Calculated properties

Formula; Symmetry; Case; Method; Remark; Result
hydroxyl-covered (0001) face of alpha-Al₂O₃ bearing 15.3 bridged OH groups per square nanometre; -; intact adsorbed Ta(OEt)5, coverage 0.73 per nm²; r2SCAN on r2SCAN+rVV10 geometries; -; shift of the vacuum level by the adsorbate (relative to the adsorbate-free surface) -0.13 eV
Cu2O; Pn-3m; N on O's site next to Zn on Cu's site, charge 0, C3v symmetry, local vibrational mode: the highest of 2, mainly a stretch of Zn-N; PBEsol at r2SCAN's lattice; its lab check passed, but had no case like this; harmonic wavenumber 684 cm-1
the reaction Rh(MeCp)* + H* → Rh* + MeCpH* on Rh(211); -; MeCpH: 1-methylcyclopentadiene; harmonic transition-state theory on r2SCAN+rVV10//rev-vdW-DF2; "the same calculation in rev-vdW-DF2 missed its lab check on barriers; an adsorbate's ring lies on the surface, and has nearly left its metal; the saddle is only one stage's, and another may be higher; the barrier may be too low, as DFT didn't follow the whole path; DFT didn't follow the whole path; the slab's lower magnetic state isn't used"; "log10 of the forward rate constant in s⁻¹ (200 °C, per site at unit coverages) -5.0; log10 of the forward rate constant in s⁻¹ (300 °C, per site at unit coverages) -2.0; log10 of the forward rate constant in s⁻¹ (400 °C, per site at unit coverages) 0.1"
non-crystalline Ga-Zn oxide of metal composition Ga:Zn = 2:1; -; "O atom (bonded to 1 Ga and 2 Zn; to 2 Ga and 2 Zn without the defect; 2.16 Å from the defect) at an O vacancy holding one H (charge +1; as H on metal; the missing O was bonded to 2 Ga and 2 Zn; nearest metals Ga at 2.2 Å, Zn at 2.4 Å, Ga at 2.4 Å, Zn at 2.6 Å and Ga at 3.5 Å)"; LAK on r2SCAN geometries; "such values missed their lab check; a learned potential made the glass"; quadrupole coupling C_Q of ¹⁷O -4.03 MHz
O vacancy near the interface of SiO₂ on polar Al₀.₂₅Ga₀.₇₅N surfaces; -; 5.9 Å into the amorphous SiO2 from interface 1, the metal face, (0001), of Al0.25Ga0.75N against SiO2, total charge 0, reaction: among the atoms of Si-Si + a free H atom, a step that forms Si-H; LC-ωPBE; "one path at one site in one model; a more direct path may be much lower; the start was held apart, and is no minimum; a doubtful saddle; no saddle lies above both ends; not checked against measurements"; forward barrier 0.00 eV
beta-molybdenum disilicide; -; Mnᵢ; r2SCAN with HSE06 band edges; "an unsure finite-size correction; a lower state may be missing; less sure for a partly filled d or f shell; a charge may not be stable; this method missed its lab check"; "transition level above valence band (-1/-2) 0.36 eV; transition level below conduction band (-1/-2) 0.18 eV"
amorphous InGaZnO₄ generated with a cooling rate of 3 K/ps; -; "O atom (bonded to 2 In and 1 Ga; to 3 In and 1 Ga without the defect; 3.73 Å from the defect) at interstitial H (charge -1; as a hydroxyl; nearest metals Zn at 2.5 Å, In at 2.5 Å, Zn at 2.5 Å, In at 2.6 Å and Zn at 2.6 Å)"; LAK on r2SCAN geometries; "such values missed their lab check; a learned potential made the glass; it may ionize in a larger cell; metals trap two of the electrons, and in HSE06 such forms are almost never as stable as charge +1; includes a lasting rearrangement of the glass"; quadrupole coupling C_Q of ¹⁷O 3.68 MHz
free-standing GaS monolayer with an Pd adatom; -; -; HSE06 hybrid DFT; such sites, shapes and spins missed their lab check; "height of the Pd atom above the sheet's outer atomic plane (charge 0) 1.24 Å; Bader charge of the Pd atom (charge 0) 0.02 e; net spin moment (charge -1) 1 μB; distance from the Pd atom to its nearest neighbour, S (charge -1) 2.26 Å; height of the Pd atom above the sheet's outer atomic plane (charge -1) 0.39 Å; Bader charge of the Pd atom (charge -1) -0.10 e"
Mg/V co-substituted AlN in the layered hexagonal phase, kept flat, with cation-site fractions of 25% and 12.5%, respectively; -; stress-free, one quasi-random Al30Mg12V6N48 cell; HSE06 on r2SCAN+rVV10 geometries; not checked against measurements; "highest filled level relative to the wurtzite phase's (aligned at the anions) 0.05 eV; lowest empty level relative to the wurtzite phase's (aligned at the anions) -0.17 eV"
alpha-quartz SiO2; P3221; Sn on Si's site next to interstitial F, in its lowest form at each charge; HSE06 hybrid DFT; "the supercell may bias an open shell's anisotropy; it may have changed its form; not checked against measurements"; transition level above the valence band top at +1% strain under uniaxial stress along [100] in the most favourable orientation (0/-1) 1.633 eV
F-exchanged Ge(100)-(2×1):H (one H per dimer atom) with 4.7 H per nm² converted to F; -; removal of one surface atom as GeF(g), 1.28 nm² cell; r2SCAN+rVV10; "not checked against measurements; an upper bound"; removal energy (at the easiest site found, with any ligands taken from the surface) 4.45 eV
luzonite Ga₀.₇₅Al₀.₂₅As; P4̄3m; Au_Ga, an ordered alloy; HSE06 hybrid DFT; -; "zero phonon line (electron capture at charge -1) 0.86 eV; relaxation energy (electron capture at charge -1) 0.18 eV; mean phonon energy (electron capture at charge -1) 24 meV; lower bound on the Huang Rhys factor (electron capture at charge -1) 7.6; classical barrier to nonradiative capture (electron capture at charge -1) 0.66 eV; emission peak if radiative (electron capture at charge -1) 0.69 eV"
SiH3(NMe2) adsorbed on bare monoclinic ZrO2(001); -; coverage 0.93 per nm², reacted: split into SiC2H8N (on O and Zr) and H (on Zr), 1 Si-H bond opened; HSE06-D3//r2SCAN+rVV10; "not checked against measurements; the surface is metastable, as it has a lower form; other products may be lower"; reactive adsorption energy from the gas (negative if exothermic) -3.01 eV
wurtzite-phase Al₀.₆₇Sc₀.₃₃N (0001) layer between two grounded Ti-terminated TiN (111) contacts; -; 8 cation planes thick, ordered alloy with zigzag chains of the rarer cation, rock-salt TiN strained to fit the film, single domain, with Si in place of all the outermost cations at its top interface, polarized toward the top interface, planes counted from the interface that the polarization points away from; r2SCAN+rVV10; "not checked against measurements; the electrode is strained by up to 5.6%"; "out-of-plane polar cation-anion offset in cation plane 7 0.59 Å; out-of-plane polar cation-anion offset in cation plane 8 0.73 Å"
aqueous reaction in which F⁻ breaks the Ge-Ge bond of the Ge model cluster Ge(OH)₂F-GeH₃; -; 3 further explicit waters, etchant at 1 mol/L, associative path; LC-ωPBE-D3(BJ)/SMD//B3LYP-D4; "this method missed its lab check; the change with temperature is unreliable; B3LYP-D4 and ωB97M-V disagree, so the saddle may be misplaced; a lower path may exist; ωB97M-V's barriers for Ge and SiGe are far above those from measured etch rates"; log10 of the Eyring rate per bond in s⁻¹ (80 °C, 1 mol/L of etchant) -13.3
amorphous oxide with a metal composition of In:Ga:Zn = 1:1:4; -; "O vacancy holding one H (charge 0; as H on metal; the missing O was bonded to 2 Ga and 2 Zn; nearest metals Ga at 1.8 Å, Zn at 1.8 Å, Zn at 2.5 Å, Ga at 2.6 Å and Zn at 3.3 Å)"; LAK on r2SCAN geometries; "not checked against measurements; a learned potential made the glass; it may ionize in a larger cell; this form is never the stable one in HSE06"; "standard deviation of the whole ESR pattern from In, Ga and H hyperfine splittings 60.8 mT; standard deviation of the whole ESR pattern from In, Ga and H hyperfine splittings (without the nucleus that adds most) 8.7 mT; participation ratio of the spin (as a share of a cell of about 160 atoms) 0.049"